Calculated properties

InGa<sub>2</sub>PSb<sub>2</sub> in Cm, #8, (010) surface, 4.2 Å slab | HSE | CBM depth below vacuum: 3.50 eV
Sc<sub>4</sub>Zn in I4/mmm, #139 | HSE | electronic DOS in a window of about ±0.4 eV centered on the Fermi energy: 1.001 states/eV per atom
BaMoWO<sub>6</sub> in P312, #149 | OFR2 | magnetic moment: 0.22 μB/atom
Ru3PtPd2Si3 in Pm, neutral Ru-on-Si antisite (site 3 of 3), 36-atom cell, from the pure elements | HSE (remark: doubtful: it includes the strain energy of another functional's geometry) | E<sub>f</sub>: 3.41 eV